DFT results

| crystal | symmetry | system | method | result |
|---|---|---|---|---|
| Ta3Cu | Pm-3n | - | HLE17 | density of states N(E) averaged over approximately E<sub>F</sub> ± 0.4 eV 1.136 states/eV per atom |
| scandium manganese iron carbide (ScMnFe<sub>2</sub>C) | P4/mmm | neutral Sc-on-Fe antisite defect, 40-atom simulation cell | DFT-PBEsol | density of states N(E) averaged over approximately E<sub>F</sub> ± 0.4 eV 0.919 states/eV per atom; M<sub>tot</sub> per cell 0.000 Bohr magnetons; maximum local spin moment 1.516 Bohr magnetons |
| magnesium nickel phosphide (Mg<sub>3</sub>Ni<sub>4</sub>P<sub>4</sub>) | C2/m | - | DFT (LDA) | density of states N(E) averaged over approximately E<sub>F</sub> ± 0.4 eV 0.430 states/eV per atom |
| L10 AuCu | P4/mmm | Pb substituting for Au, 1 in 16 | DFT (r2SCAN) | density of states N(E) averaged over approximately E<sub>F</sub> ± 0.4 eV 0.271 states/eV per atom |
| L12 PdCu<sub>3</sub> | Pm-3m | Ag-for-Pd substitution, 1 in every 8 substituted | AM05 | density of states N(E) averaged over approximately E<sub>F</sub> ± 0.4 eV 0.320 states/eV per atom |
| Ba-Ir-Sn compound BaIr<sub>2</sub>Sn<sub>2</sub> | Cmme | Rh-for-Ir substitution (4-fold site), 1 in every 12 substituted | hybrid DFT (HSE06) | density of states N(E) averaged over approximately E<sub>F</sub> ± 0.4 eV 0.465 states/eV per atom |
| Zn-Cu compound ZnCu | Fd-3m | - | DFT (LDA) | density of states N(E) averaged over approximately E<sub>F</sub> ± 0.4 eV 0.262 states/eV per atom |
| Ga<sub>3</sub>AlN<sub>3</sub>As | Cm | Si-for-Ga substitution (next to 4 N), dopant: Si, 16.7% | hybrid DFT (HSE06) | density of states N(E) averaged over approximately E<sub>F</sub> ± 0.4 eV 0.053 states/eV per atom |